Calculated properties

Calculations on an In atom (with a share of the trapped electrons; neighbours O at 2.09, 2.22, 2.25 and 2.26 Å; nearest metal In at 2.68 Å; 2.05 Å from the defect) at an O vacancy (charge 0; the missing O was bonded to 3 In and 1 Ga; nearest metals In at 1.5 Å, In at 2.1 Å, In at 2.4 Å, Ga at 2.8 Å and In at 3.7 Å) in non-crystalline InGaZnO4 formed by cooling at 270 kelvin per picosecond with HSE06 on r2SCAN geometries (remark: such values missed their lab check, which had only other elements; a learned potential made the glass) yield a ¹¹⁵In quadrupolar coupling constant C_Q of -421 MHz and an asymmetry parameter η of the electric field gradient tensor of 0.42.